{"compound": "Ti2Ta2AlC3", "space_group": "P63/mmc", "method": "r²SCAN", "formation energy [eV per atom]": -0.8}
{"compound": "Cu2BeSiSe2S2", "space_group": "P1", "method": "HSE06", "calculated VBM–CBM gap [eV]": 2.8}
{"compound": "LiCu3Ti2O6", "space_group": "C2/m", "system": "(001) surface", "method": "the study of adsorption in HSE06+D4 (starting from r2SCAN's structures)", "E_ads of CO (HSE06+D4) [eV]": -1.61}
{"compound": "SrCaSi", "space_group": "Pnma", "method": "PBEsol", "net magnetization [μB/atom]": 0.0}
{"compound": "wurtzite-derived orthorhombic zinc tin nitride", "space_group": "Pna2_1", "system": "(1 1 0) surface", "method": "r²SCAN", "remark": "may be polar", "surface energy per unit area [J/m^2]": 1.6}
{"compound": "Ba3PtZrSe2S4", "space_group": "Cc", "method": "HSEsol", "atomic volume [Å³ per atom]": 26}
{"compound": "YHf2Ir2", "space_group": "I4/mmm", "method": "r²SCAN", "net magnetization [μB/atom]": 0.0}
{"compound": "ordered In0.5Ga0.5As", "space_group": "Pmn2_1", "method": "r2SCAN+rVV10", "atomic volume [Å³ per atom]": 25}